[GGA-PBEsol] tetragonal In2SeCl4 (space group No. 139): hole mass (harmonic mean over directions) = 0.377 m_e, shear modulus (Hill average) = 6.09 GPa, Young's modulus (Hill average) = 16.24 GPa, elastic constant C11 = 24.35 GPa, elastic constant C12 = 11.97 GPa
[r²SCAN+D3(BJ)-ATM] rhombohedral BaZrS3 (space group No. 167) (remark: doubtful): hole mass (harmonic mean over directions) = 0.368 m_e
[PBEsol+U] trigonal MgCd7SSe7 (space group No. 156): hole mass (harmonic mean over directions) = 0.243 m_e
[LMBJ] tetragonal SbAlO2S (space group No. 99): hole mass (harmonic mean over directions) = 0.526 m_e
[GGA-PBEsol] Na3VS2Se2 (space group Cmm2) (remark: doubtful): hole mass (harmonic mean over directions) = 4.147 m_e
[PBEsol+D3] monoclinic CsKSn2O3 (space group No. 5): hole mass (harmonic mean over directions) = 0.245 m_e
[SCAN+rVV10] orthorhombic In2SeBr2Cl2 (space group No. 69): hole mass (harmonic mean over directions) = 0.434 m_e, energy of mixing from In2SeCl4 and In2SeBr4 in the I4/mmm structure = -1.791 meV/atom
[rSCAN] triclinic CaMg2Al2Se6 (space group No. 1): hole mass (harmonic mean over directions) = 1.514 m_e
[r²SCAN+rVV10] rhombohedral MgAsSe3 (space group No. 148): hole mass (harmonic mean over directions) = 0.895 m_e
[r²SCAN] YIn2GaN4 (space group P3m1): hole mass (harmonic mean over directions) = 0.575 m_e
[HSE] MgCdPb2N4 (space group I-4) (remark: doubtful: the gap is so narrow that the bands may be inverted): hole mass (harmonic mean over directions) = 0.104 m_e
[r²SCAN+D3(BJ)] trigonal SrCd2F6 (space group No. 162): hole mass (harmonic mean over directions) = 3.609 m_e